{"compound": "Si-I", "system": "N_Si–N_i pair, charge 0, C2 symmetry, local vibrational mode: the highest of 4, shared by the defect's N and N", "method": "r2SCAN", "Δω_harm (¹⁴N → ¹⁵N at both defect N sites) [cm^-1]": -22.8}